[DD-PBE0 on HSE06 geometries] 3C-SiC, Au incorporated on the Si sublattice (Au_Si), 3C polytype, charge +2, spin 1/2, about C3v symmetry, nucleus: Si with 4 C at 1.87 to 1.88 Å, 5.03 Å from the atom with the most spin, mean of 3 alike (remark: the isotropic part lacks core polarization): isotropic ²⁹Si hyperfine coupling a = -3.23 MHz, axial ²⁹Si hyperfine coupling b (A∥ = a + 2b) = -1.32 MHz
[HSE] Si, Bi–Pt complex (Bi_Si–Pt_Si), charge 0, spin 1/2, about Cs symmetry, nucleus: Si with 4 Si at 2.35 to 2.36 Å, 5.6 Å from the atom with the most spin (remark: the ground state is unsure; the isotropic part lacks core polarization): isotropic ²⁹Si hyperfine coupling a = -29.8 MHz, axial ²⁹Si hyperfine coupling b (A∥ = a + 2b) = -4.05 MHz